ordered Hf$_{0.5}$Zr$_{0.5}$TaSe$_4$, freestanding sheet by r2SCAN → E$_{mix}$ (reference: HfTaSe$_4$ and ZrTaSe$_4$ sheets of the same type) 0.043 meV atom⁻¹